Simulation summary

According to HSE06, BaAg3Sb2 (space group C2/m) has a calculated SOC-corrected band gap of 0.00 eV.